{"compound": "Th4C3P", "space_group": "Pm-3m", "method": "PBEsol", "electron-phonon-coupling-weighted log-average phonon energy [meV]": 20.5, "London penetration depth λL in the clean limit [nm]": 79, "intrinsic coherence length ξ0 [nm]": 70, "Fermi-surface variation of the superconducting energy gap Δ [%]": 69, "twice the first moment of the Eliashberg function α²F(ω) [meV²]": 463}
{"compound": "NaTl2F3", "space_group": "R3m", "method": "r2SCAN+rVV10", "ρ_calc [g/cm3]": 6.35, "formation energy with respect to competing phases [meV atom⁻¹]": 116, "energy of cohesion [eV per atom]": 3.54}
{"compound": "Li8Tc", "space_group": "R-3", "system": "no spin", "method": "r²SCAN", "ρ_calc [g/cm3]": 1.67, "energy of cohesion [eV per atom]": 1.79, "DOS at the Fermi level [per eV per atom]": 0.464}
{"compound": "beta-cadmium orthotellurate", "method": "r²SCAN", "enthalpy of formation [eV per atom]": -1.31}
{"compound": "Ba2Mg3MnSb4", "space_group": "P3m1", "method": "r2SCAN+rVV10", "remark": "or more", "effective electron mass mn* in the direction of largest mass [mₑ]": 50}
{"compound": "AgHgSbI6", "space_group": "R3", "method": "r2SCAN+rVV10", "calculated band gap [eV]": 1.50}
{"compound": "W4Tc", "space_group": "I4/m", "method": "LDA", "TDDFT reflectance at 58.4 nm [%]": 44.2, "TDDFT reflectance at 30.4 nm [%]": 1.15, "attenuation length at a wavelength of 58.4 nm from time-dependent DFT [nm]": 5.3, "attenuation length at a wavelength of 30.4 nm from time-dependent DFT [nm]": 12.6}
{"compound": "P8S3", "space_group": "R3", "method": "r2SCAN+rVV10 with independent particles and HSE06's gap, at 589 nm", "double refraction at 589 nm (if that is longer than the direct-gap wavelength)": 0.034, "real part of the refractive index at 589 nm (provided the direct gap exceeds the photon energy)": 2.66}
{"compound": "K2SrMgI6", "space_group": "Cmc21", "method": "r²SCAN", "magnetic moment [μB per atom]": 0.00}
{"compound": "barium thiocyanate (Ba(SCN)2)", "space_group": "C2/c", "system": "gap: HSE06, wavelength: 589, thickness: 500", "method": "r²SCAN", "calculated Kane energy at the minimum direct band gap [eV]": 0.06}
{"compound": "AgC5N6H3", "space_group": "P21/c", "method": "r2SCAN+D4", "magnetic moment [μB per atom]": 0.00}
{"compound": "LiPd2PtH2", "space_group": "Pmm2", "method": "r²SCAN", "V/N [Å³ per atom]": 10.4}
{"compound": "AgScSe2", "space_group": "R-3m", "system": "temperature: 600, bands: hse06, carriers: electrons, doping: 19", "method": "derived from strained cells' stresses (r2SCAN+rVV10)", "vL [km/s]": 4.1}
{"compound": "BaNd3ON3", "space_group": "P4/mmm", "method": "r²SCAN", "V/N [Å³ per atom]": 18.2}
{"compound": "RbInO2", "space_group": "R-3m", "method": "r²SCAN", "remark": "without LO-TO splitting", "top zone-centre optical mode [cm-1]": 479}
{"compound": "Ca2PtSiI", "space_group": "R3m", "system": "wavelength: 633, thickness: 10", "method": "r2SCAN, for the best-conducting or the mean polarisation", "first plasmon energy Ep (best-conducting or mean polarisation) [eV]": 14.64}
{"compound": "RbVCl6", "space_group": "R-3", "system": "element: Rb", "method": "a learned potential, harmonic, on a structure that the potential relaxed and DFT didn't", "frequency of the softest zone-centre optic mode with a machine-learning interatomic potential (negative when imaginary) [cm-1]": 53, "ML-potential frequency of the top Gamma-point phonon excluding the LO shift [cm-1]": 349, "phonon ω_min over cell-doubling q (ML potential, < 0 if imaginary) [cm-1]": 34, "MLIP minimum phonon frequency ω_min (negative if imaginary, otherwise 0) [cm-1]": 0, "MLIP maximum phonon frequency [cm-1]": 396, "average phonon frequency from a machine-learning interatomic potential [cm-1]": 162}
{"compound": "NbRhGe", "space_group": "F-43m", "method": "r²SCAN", "ρ_calc [g/cm3]": 8.51, "energy of cohesion [eV per atom]": 5.90}
{"compound": "NiAs-type MgS", "space_group": "P63/mmc", "method": "r2SCAN+rVV10", "calculated band gap [eV]": 4.06}
{"compound": "LiBiS2", "space_group": "I41/amd", "method": "HSE06", "calculated band gap [eV]": 1.10}
{"compound": "β-silver aluminate", "method": "r²SCAN", "electron effective mass [mₑ]": 0.39}
{"compound": "HgBi4P2", "space_group": "C2/m", "method": "r2SCAN+rVV10", "enthalpy of formation [eV per atom]": 0.11}
{"compound": "Mg3WO6", "space_group": "R3", "method": "r2SCAN+rVV10", "V/N [Å³ per atom]": 10.4}
{"compound": "LiScSe2", "space_group": "I41/amd", "method": "r2SCAN+rVV10", "ρ_calc [g/cm3]": 4.32, "formation energy with respect to competing phases [meV atom⁻¹]": 34, "energy of cohesion [eV per atom]": 4.61}